## LaGeN2F in Cmcm
PET-OMat-S (machine-learned potential) results
lowest zone-center optical phonon frequency (negative if imaginary): 63.74 1/cm